TM gives L12-ordered Fe3Pt (-2.4% (110) biaxial strain) a net magnetic moment μ of 2.16 μB/atom. Experiment gives unstrained Fe3Pt (Cu3Au (L1_2) type, ordered, Pm-3m) a saturation moment per atom of 2.2 μB (extrapolated to 0 K, magnetization).